orthorhombic TiSi(001) grown on trigonal MgO$_{2}$H$_{2}$(0001)
functional: r2SCAN+rVV10
shortest distance across: 2.14 Å
interface dipole: 2.98 eV

Si0.1875Ge0.8125/Si on Si0.875Ge0.125(001)
functional: HSE06+SOC
electron barrier from the first layer into the second: -0.375 eV
hole barrier from the first layer into the second: 0.791 eV
calculated first layer's gap: 0.631 eV
calculated second layer's gap: 1.05 eV